Computed values

compound & symmetry & theory & result \\
\hline
Sr2CuO2I2 & I4/mmm & r2SCAN+rVV10 & interlayer slip barrier per unit area 4.82 meV/Å^2; energy barrier for interlayer sliding at the more resistant gap if two exist 4.82 meV/Å^2 \\
LaHCl2 & P6_3/mmc & rev-vdW-DF2 & interlayer slip barrier per unit area 1.21 meV/Å^2 \\